DFT results

crystal	case	functional	remark	FS energy vs. lone neutral passivated center and H2(g) [eV]
OSi2≡Si• centre near the SiO2 interface on Si(001) (model 3)	0.7 Å into the Si from interface 2, total charge 0, reaction: Si-H + H′2 → Si-H′ + HH′	HISS	one path at one site in one model; the products have a lower arrangement; the same calculation in HSE06 missed its lab check	0.85